DFT results

Compound	Theory	Dipole moment (magnitude) [D]	E<sub>HOMO</sub> [eV]	Computed ΔE<sub>HOMO</sub>-LUMO [eV]	ZPVE [kJ mol⁻¹]	Standard absolute entropy, 298 K [J/(mol K)]
gaseous Rh(CH2CHCH2)(CO)2	PBE0-D3(BJ)	2.31	-6.64	4.95	229.6	391